DFT results

InGaPSb (space group #156), biaxially strained by -0.5% in the (0001) plane by DFT (PBE) -> E(ε) − E(0) 0.683 meV per atom, average in-plane stress (tensile positive) -0.542 GPa
GeSi2N4 (space group #11), -1.6% [010] uniaxial strain by GFN1-xTB (tight binding) -> E(ε) − E(0) 2.909 meV per atom, uniaxial normal stress (compression negative) -4.949 GPa